Calculated properties

## ordered Ba0.5Sr0.5Sn3 (#166)
r²SCAN results
unscreened plasma energy of free electrons: 3.53 eV
least unscreened plasma energy over polarisations: 2.88 eV
lowest plasmon: 11.90 eV
plasmonic quality −ε1/ε2 at 633 nm: 0.37
sunlight absorbed by an opaque piece: 32 %
daylight through a 10 nm film: 19 %

## ordered Ba0.75Ca0.25Te (#65)
r²SCAN+rVV10 results
electron density of states mass: 0.63 m_e
effective density of conduction states at 300 K: 1.3e+19 per cm³
distance to the next conduction band: 0.04 eV
hole mass: 0.64 m_e
hole density of states mass: 1.4 m_e
effective density of valence states at 300 K: 3.9e+19 per cm³